DFT results

r2SCAN+rVV10 predicts that a single Ta adatom on Cu(110) has a shortest adatom–Cu bond length at the saddle point of the hop with the lowest activation energy of 2.43 Å, a zTS − z_top(clean) for the lowest-barrier hop of 1.01 Å, a q_Bader(TS), lowest-barrier hop of 0.80 e and a magnitude of the adatom's Hirshfeld spin moment at the transition state of the lowest-barrier hop of 0.75 Bohr magnetons.